Ag2FeGeSe4 (space group Pmn21) by PBEsol (remark: not the ground state) -> cell volume per atom 23.8 Å3/atom
LaNa2BiS4 (space group P-1), -3% uniaxial strain along [001] by r2SCAN -> cell volume per atom 24.2 Å3/atom